Computed values

Compound  Theory  Remark  Segregation energy referenced to the identical defect in bulk CoSi2 (negative values favor segregation) [eV]
diffusion of the interstitial H along the Σ3 (112)[1-10] symmetric tilt grain boundary in fluorite CoSi2  r2SCAN  not checked against measurements  -0.46